Q: What does WC give for the (11-20) surface of HgInPSe (space group R3m) (6.3 Å film)?
A: The ionization energy is 5.29 eV.

Task: estimate the LDA+SOC result for a two-dimensional structure of BSe (space group #164) (3 layers).
Answer: hole mass (harmonic mean over directions) 3.696 m_e

Task: estimate the r2SCAN+SOC result for Sc-site W (next to 3 As, 2 S and 1 Sb) in Sc<sub>6</sub>SbAs<sub>3</sub>S<sub>2</sub> (space group #2) (1 in 18) (remark: doubtful: it includes the strain energy of another functional's geometry).
Answer: substitution energy 4.90 eV

Task: estimate the DFT-r2SCAN result for SiO<sub>2</sub> (space group #182).
Answer: lattice constant a 5.048 Å and lattice constant c 8.567 Å
When it is measured, a = 5.01 Å (β-tridymite (intermediate)).

Task: estimate the TM result for Sn-site Al (site 4 of 7) in MgSn<sub>7</sub>O<sub>8</sub> (space group #107) (1 in 14) (remark: doubtful: it includes the strain energy of another functional's geometry).
Answer: substitution energy -1.12 eV

Task: estimate the DFT-PBEsol result for V6CuAg3 (space group Amm2) (remark: doubtful: it relaxed to a cell whose proportions differ from the given one's by over 8%).
Answer: volume 14.0 Å³/atom

Task: estimate the BEEF-vdW result for NiFe (space group #141).
Answer: density of states within about 0.2 eV of the Fermi level 1.049 states/eV per atom, mean Fermi velocity 2.561 10⁵ m/s, spin polarisation near the Fermi level -71.82 % and largest spin moment on one atom 2.675 μB
As measured, Fe0.5Ni0.5 (alloy, Fm-3m) has an ordered moment of 2.54 μB (single crystal, for Fe, 300 K, disordered, neutron scattering).

Q: What does DFT-PBEsol give for a neutral P-site vacancy (7-fold site) in Ca<sub>3</sub>Mg<sub>2</sub>Cu<sub>2</sub>P<sub>4</sub> (space group #164) (33-atom cell) (remark: doubtful)?
A: The net spin moment of the cell is 0.256 μB and the largest spin moment on one atom is 0.008 μB.